First-principles data

Calculations on tetrakis(dimethylamido)hafnium adsorbed on a full inhibitor layer of aniline (bound by aniline → C6H6N* + ½ H2; 4.0 per nm²), less one molecule per cell, on (2×2)-O/Ru(0001) with 1/4 ML of O at hcp sites (1.76 nm² cell) with r²SCAN+rVV10 (remark: not checked against measurements) yield a molecular adsorption energy (negative if bound) of -1.18 eV.
Calculations on bis(ethylcyclopentadienyl)ruthenium adsorbed on a full inhibitor layer of 1,2-ethanedithiol (bound by ethanedithiol + NH2* → C2H5S2* + NH3; 3.4 per nm²), less one molecule per cell, on amorphous Si3N4 with 4.3×10¹⁴ cm⁻² NH2 and 4.3×10¹⁴ cm⁻² NH (1.16 nm² cell) with HSE06-D3(BJ)//r²SCAN+rVV10 (remark: not checked against measurements; one patch of a glass that a learned potential made; the reference layer relaxed to a lower form; the slab has a lower form) yield a molecular adsorption energy (negative if bound) of -0.93 eV.